{"formula": "1L-MoTe2/1L-GaS", "xc": "r2SCAN+rVV10 with HSE06 band edges", "electron barrier from the lower sheet into the upper [eV]": -0.179}
{"formula": "1L-MoSTe/1L-Bi2Se3", "xc": "HSE06 with r2SCAN's spin-orbit shift", "remark": "unreliable, as it has next to no gap", "computed lower sheet's gap [eV]": 0.915, "computed upper sheet's gap [eV]": 1.49}
{"formula": "P61 In2Se3(10-10) on Pmn21 Ag3PS4(010)", "xc": "r2SCAN+rVV10 with HSE06 band edges", "valence offset (film less substrate) [eV]": -0.262, "conduction offset (film less substrate) [eV]": -0.693}
{"formula": "P-3m1 Co2AlSi2(0001) on Fm-3m Na2S(111)", "xc": "r2SCAN+rVV10", "shortest distance across [Å]": 2.83, "interface dipole [eV]": 1.50}